First-principles data

According to transition-state theory with Eckart tunneling on ωB97M-V//ωB97X-D3(BJ), the gas-phase addition Nb((CH3)3CN)(N(CH3)2)3 + SiH4 → Nb((CH3)3CNH)(N(CH3)2)3(SiH3) (remark: not checked against measurements; may be far slower at low pressure) has a log10 of the rate constant in cm³ molecule⁻¹ s⁻¹ (100 °C, high-pressure limit) of -31.2, a log10 of the rate constant in cm³ molecule⁻¹ s⁻¹ (200 °C, high-pressure limit) of -27.4, a log10 of the rate constant in cm³ molecule⁻¹ s⁻¹ (300 °C, high-pressure limit) of -24.9 and a log10 of the rate constant in cm³ molecule⁻¹ s⁻¹ (400 °C, high-pressure limit) of -23.0. At the DFT-PBEsol level, V3Ga2N (P4_132) (r2SCAN lattice parameters and atomic positions) (remark: a lower, magnetic state may exist) shows a mean Fermi velocity of 1.48 ×10⁵ m/s. According to optB88-vdW//rev-vdW-DF2, CpTiCl3* + Al(CH3)2Cl* → CpTiCl2* + Al(CH3)2Cl2* on the Al-terminated Al3Ti(110) surface (remark: this method puts whole depositions too far uphill; an adsorbate has partly split) has a reaction energy (each species adsorbed separately) of -1.01 eV. At the RPBE level, a 5-atom Pd cluster on bare Ti-terminated TiN(111) (lowest-energy isomer identified, without surface reaction) (remark: the same calculation in r2SCAN+rVV10 missed its lab check; a larger cell may hold a lower, longer shape; the slab's magnetism may be an artefact; this method wrongly makes the bulk metal magnetic) shows an energy per atom relative to the bulk metal of -1.01 eV. At the RPBE//r2SCAN+rVV10 level, the reaction O-H* + O-Ru(C5H5)* → (O)2Ru* + CpH (later ligand exchange; following O-H* + RuCp2 → O-Ru(C5H5)* + CpH; the grafted Ru is bonded to one O and one OH of the surface) on amorphous SiO2 with a surface OH concentration of 4.1 per nm² (in-plane supercell area 1.45 nm²) (remark: not checked against measurements; one patch of a glass that a learned potential made) shows a reaction energy (to the separated products, at the best site found) of 2.58 eV. According to r2SCAN+rVV10, the reaction HF(g) → HF(surface, split or whole) on hydroxylated monoclinic HfO2(001), with 7.6 bridging OH per nm², after adsorbing 7.6 HF per nm² (1.05 nm² cell) (remark: not checked against measurements; a rebuilt layer, which a real surface needn't reach) has a mean reaction energy (from zero up to this coverage) of -1.54 eV and a mean reaction energy (from 5.7 per nm² up to this coverage) of -1.31 eV. At the r2SCAN with semicore states level, an In atom (bonded to 6 O at 2.13 to 2.42 Å) in amorphous InGaZnO4 quenched at 270 K/ps (quenched sample no. 4, free of defects) (remark: such values missed their lab check, which had only other elements; a learned potential made the glass) shows a quadrupole coupling C_Q of ¹¹⁵In of -186 MHz. At the rev-vdW-DF2//r2SCAN+rVV10 level, the reaction Mo(CO)5* + H2 → Mo(CO)4(H2)* + CO on amorphous MoO3 with 4.1 OH per nm² (a model of molybdenum's native oxide), carrying the product of Mo(CO)6 → Mo(CO)5* + CO (in-plane cell area 1.46 nm²) (remark: not checked against measurements; from a constrained structure, not a true saddle; one patch of a glass that a learned potential made; the precursor's own reaction is doubtful) shows an activation barrier (from the adsorbed state) of 1.39 eV and a transition-state energy (relative to the separated reactants) of 1.27 eV. At the DFT-r2SCAN level, a regular O atom (as a self-trapping site) near the interface of SiO2 on Si3N4 (1.7 Å into the amorphous SiO2 from interface 2, at a site bonded to 2 Si, Fermi level at the VBM of amorphous Si3N4) (remark: one site in one model; not checked against measurements) shows a formation energy from the neutral site as built (charge 0) of 0.00 eV. According to rev-vdW-DF2 on r2SCAN+rVV10 geometries, one Na atom on free-standing graphene with a divacancy (remark: not checked against measurements) has a barrier to pass through the sheet from where it lands of 4.53 eV. At the rev-vdW-DF2 on r2SCAN+rVV10 geometries level, In adatom on a free-standing 1H-MoTe2 monolayer with a V_Te2 column vacancy (top and bottom Te of the same column missing) (remark: the same calculation in r2SCAN+rVV10 missed its lab check; the top is a crossing of two electronic states) shows an energy relative to the free atom (at the transition state for passing through) of -0.95 eV and an energy relative to an adatom on the pristine sheet (at the transition state for passing through) of 0.20 eV. At the ωB97M-V/SMD//B3LYP-D4 with no outer waters level, aqueous [Co(C6H5N3)(H2O)5]³⁺ (octahedral, singlet, ligand bound by 1 ring N, protonated at ring N; ligand, in any protonation state: benzotriazole) shows a Wiberg bond order from Co to the ligand's ring N of 0.47, a lowest Wiberg bond order from Co to water of 0.31 and a highest Wiberg bond order from Co to water of 0.36. At the rev-vdW-DF2 level, Ti3/MoS2 monolayer, freestanding, with 1 in 16 top S atoms vacant (lowest-energy isomer identified, without surface reaction) (remark: the same calculation in r2SCAN+rVV10 missed its lab check; each separated part has a vacancy of its own; rests on an intact structure that is metastable against reacting with the surface; the flat form isn't level) shows an energy to detach one atom as an isolated adatom of -1.78 eV. According to DFT-r2SCAN, In on Ga's site in GaAl7N8 (Cm) (an ordered alloy) has a Bader charge of the In atom (defect charge 0) of 1.56 e. At the r2SCAN-D4//ωB97X-D3(BJ) level, the protolytic elimination of H2 from SiH4 + HI to form SiH3I in the gas phase (remark: the same calculation in ωB97M-V missed its lab check on activation energies) shows an activation enthalpy at 298 K (from separated reactants, singlet path) of 137.7 kJ/mol. According to ωB97M-V//ωB97X-D3(BJ), gas-phase dissociative attachment (e + Al(SiCl3)Cl2 → SiCl3⁻ + AlCl2) (remark: not checked against measurements) has a thermochemical threshold energy at 0 K of 0.03 eV. At the r2SCAN+rVV10 on rescaled r2SCAN geometries level, iodine at an interstitial site (I_i) in Ir (Fm-3m) (most stable position, I coordination: 6 Ir, I source: I2(g)) (remark: not checked against measurements; the small cell strains the interstitial, raising its energy) shows a solution energy (without zero-point energy) of 12.72 eV and a solution energy (with zero-point energy from r2SCAN) of 12.77 eV. According to DFT-r2SCAN, gallium substituting for magnesium (Ga_Mg) in B1 MgO (net charge +1 e) has a Bader charge of O (mean over 6 atoms 2.0 Å from the defect's centre) of -1.59 e, a Bader charge of Mg (mean over 9 atoms 3.0 Å from the defect's centre) of 1.67 e and a Bader charge of Mg (mean over 2 atoms 4.2 Å from the defect's centre) of 1.68 e. At the harmonic transition-state theory on rev-vdW-DF2 level, the elementary step SiCl2I2* + * → SiCl2I* + I* on C54-TiSi2(111) with Si termination (remark: this method missed its lab check on barriers) shows a log10 of the forward rate constant in s⁻¹ (200 °C) of 10.5, a log10 of the forward rate constant in s⁻¹ (300 °C) of 10.9, a log10 of the forward rate constant in s⁻¹ (400 °C) of 11.1, a log10 of the backward rate constant in s⁻¹ (300 °C, per site at unit coverages) of 0.2 and a log10 of the reaction probability per collision from the gas (300 °C) of -1.4. At the r2SCAN with HSE06 band edges level, tin substituting for germanium (Sn_Ge) in rutile GeO2 (P4_2/mnm) shows an only stable charge of 0.00 e. At the B3LYP-D4/C-PCM with no outer waters level, the [Ca(HO2)(OH)(H2O)5] species in an aqueous medium (distorted pentagonal bipyramidal, singlet, ligand bound by 1 OH, protonated at coordinated O; ligand, in any protonation state: peroxide) shows a highest harmonic wavenumber of 3852 cm-1. According to HISS, nitrogen incorporated in place of oxygen in an amorphous oxide of In, Ga and Zn in the atomic ratio 2:3:1 (nearest neighbors of the original O atom: Ga (1.91 Å), Zn (1.95 Å), Zn (1.98 Å), In (2.20 Å)) (remark: a learned potential made the glass; not checked against measurements, and a related check on crystals missed; one site in one model; includes a lasting rearrangement of the glass) has a transition level below conduction band (+1/-1) of 1.66 eV and a transition level above valence band (+1/-1) of 2.00 eV. According to transition-state theory on optB88-vdW//r2SCAN+rVV10, the reaction HfCl4 → HfCl3* + Cl* on amorphous Al2O3 with 7.2 OH per nm² (1.11 nm² cell, gas at 10 Pa) (remark: r2SCAN+rVV10 missed its lab check on sticking probabilities; includes a surface proton's move; one patch of a glass that a learned potential made; other bonds change too; the slab has a lower form) has a log10 of the rate constant of the reaction from the adsorbed state in s⁻¹ (250 °C) of 11.7. At the HSE06-D3(BJ)//r2SCAN+rVV10 level, the reaction SiCl3CH3(g) → SiCl2CH3* + Cl* (dissociative adsorption) at two neighbouring top atoms (bare Si and bare Si) on otherwise H-covered (0001) surface of 4H-SiC (in-plane supercell area 0.98 nm²) (remark: r2SCAN+rVV10 missed its lab check on barriers; a spin crossing wasn't calculated; a structure isn't fully relaxed) shows an activation barrier (from the adsorbed state) of 0.03 eV and an overall barrier (largest rise from any state to a later one) of 0.03 eV.